We ran r2SCAN+U on orthorhombic MnLi2Cl4 in No. 74 and found that its density is 2.42 g/cm³ and its energy above competing phases is -5 meV/atom. We ran r2SCAN on rhombohedral Ta6ZrB4C5 in No. 160 and found that its density is 12.58 g/cm³, its energy above competing phases is 20 meV/atom, its cohesive energy is 8.02 eV/atom and its states at Fermi level is 0.25 per eV per atom. When rhombohedral NiTe in No. 166 is calculated with r2SCAN+rVV10, the density is 7.37 g/cm³, the energy above competing phases is 26 meV/atom, the cohesive energy is 3.89 eV/atom and the states at Fermi level is 0.68 per eV per atom. Measurements on NiTe (NiAs type, P63/mmc) find a density of 8.5 g/cm³ (X-ray density, X-ray powder diffraction). Measurements on NiTe (P63/mmc) find a cohesive energy of 660 kJ/mol (heats of formation). When Cs2ZnCo2S4 in P42/nnm is calculated with r2SCAN, the density is 4.30 g/cm³, the energy above competing phases is 47 meV/atom and the cohesive energy is 3.59 eV/atom. We ran r2SCAN+U on orthorhombic Fe4Ba4O9 in No. 65 and found that its density is 5.88 g/cm³. We ran r2SCAN on Li2RhF6 in P42/mnm and found that its density is 3.99 g/cm³, its energy above competing phases is -55 meV/atom and its cohesive energy is 3.97 eV/atom. When triclinic (C6H2O2Cl2)(Br2) in No. 2 is calculated with r2SCAN+D4, the density is 2.33 g/cm³. When tetragonal AgBa2BSe4 in No. 121 is calculated with PBE, the density is 5.59 g/cm³, the energy above competing phases is 167 meV/atom and the cohesive energy is 3.84 eV/atom.